DFT results

IrSr2H5 (space group I4mm, #107) / PBEsol / elastic Debye temperature 313.6 K
InAu2Mn (space group Pmmm, #47) / MACE-MPA-0 (machine-learned potential) / elastic Debye temperature 153.2 K
Sr4CdS5 (space group I4/mmm) / r2SCAN / elastic Debye temperature 325.7 K
ZrNbIr10 (space group C2/m) / r2SCAN / elastic Debye temperature 422.4 K
La4PTe3 (space group R-3m, #166) / PET-OMat-S (machine-learned potential) / elastic Debye temperature 217.6 K
AlAuAg2 (space group P4/mmm, #123) / r2SCAN / elastic Debye temperature 220.3 K
CdZnSi2As4 (space group I-4, #82) / PBEsol+D3 / elastic Debye temperature 320.2 K
Si5Ge3Sn2 (space group Cm, #8) / GFN1-xTB (tight binding) / elastic Debye temperature 336.5 K
SrBa3Ge2O6 (space group P-3m1, #164) / PBEsol / elastic Debye temperature 196.7 K
TaCoPtAl5 (space group Pmm2) / PBEsol / elastic Debye temperature 431.5 K
Hg2Mg3STe4 (space group R3m, #160) / PBEsol / elastic Debye temperature 164.8 K
InSbO4 (space group Cmmm) / SG4 / elastic Debye temperature 481.8 K
TlLiKP (space group R3m, #160) / PBEsol+D3(BJ) / elastic Debye temperature 209.9 K
MgCuP (space group P4/nmm) / HSE06 / elastic Debye temperature 453.4 K
InSnO3 (space group P-31m) / PBEsol / elastic Debye temperature 296.9 K
PtNiSi2 (space group Pmc21, #26), fixed IrPtSi2 cell / PBEsol / elastic Debye temperature 377.0 K